- trisilylamine adsorbed on hydroxylated bixbyite Y2O3(111), with 3.1 bridging OH per nm², coverage 0.52 × 10¹⁴ cm⁻², molecular state: ωB97M-V//r2SCAN+rVV10 (remark: not checked against measurements) E_ads (negative for stable adsorption) -1.92 eV
- zinc-blende GeSi, vanadium-on-Ge substitution, ordered approximant, q = -1 defect with 2 unpaired e⁻: r2SCAN meta-GGA V off-site displacement Δr 0.00 Å